Computed values

At the r2SCAN level, Rh2Ni2Mg3In [Fmmm] shows a ΔHf of -0.4 eV/atom.
According to r2SCAN, Ba2Y2O5 [C2/m] has a shortest Ba–neighbor distance in the first coordination shell of 2.658 Å and a maximum first-shell bond length around barium of 2.992 Å.
According to r2SCAN, LuCuO2 [P63/mmc] (-1.5% biaxial strain in the (10-10) plane) has a frequency of the lowest Γ-point optical mode (negative values denote imaginary frequencies) of 21.86 cm-1, a mean high-frequency relative permittivity of 4.850 and a direction-averaged n(0) of 2.202.
At the HSE06 level, CdSnSe [P3m1] shows a volume per atom of 26 Å³/atom.